DFT results

1. orthorhombic BaSiO3, -1.2% biaxial strain in the (001) plane: r2SCAN meta-GGA volume 15.9 Å³/atom
2. Ge3 S1 Se3 Sn1 (I4mm): BLYP volume 26.8 Å³/atom
3. Au1 Ba4 Cu2 (P1), P1 order: SevenNet-l3i5 (machine-learned potential) volume 43.9 Å³/atom
4. B2 P1 Sb1 (Pmc2_1): HSE06 hybrid DFT volume 14.4 Å³/atom